Ti5CuNi2 (I4/mmm) by r2SCAN (remark: doubtful: the cell and its end members may not have kept one structure) -> ΔH_mix relative to Ti5Ni3 (Im-3m) and Ti5Cu3 (Im-3m) 4.862 meV/atom